DFT results

* TeSeO₄ in Ima2, #46: HSE06 hybrid DFT ΔEf -0.81 eV/atom
* LaCaNiCu in Amm2: HSE06 hybrid DFT (remark: doubtful: it includes the strain energy of another functional's geometry) ΔEf -0.17 eV/atom